| Compound | Case | Theory | Remark | Activation energy from the adsorbed reactant [eV] | Transition-state energy relative to the gas-phase reactant [eV] |
|---|---|---|---|---|---|
| decomposition of surface-bound MoOF4 to surface-bound MoF4 and O on Mo(110) with 10.7 coadsorbed Si atoms per nm² | lateral cell area: 1.12 nm² | optB88-vdW//rev-vdW-DF2 | the same calculation in rev-vdW-DF2 missed its lab check on clean surfaces' barriers; the path may rise further; only an estimate, as no saddle converged; further bonds break past the saddle | 0.29 | -0.67 |